First-principles data

Ga2O3 in the amorphous state, Ga atom (bonded to 4 O at 1.83 to 1.85 Å), defect-free, melt-quenched sample 2 / r2SCAN (remark: such values missed their lab check; a learned potential made the glass) / ⁷¹Ga quadrupolar coupling constant C_Q: 12.8 MHz / EFG tensor asymmetry: 0.53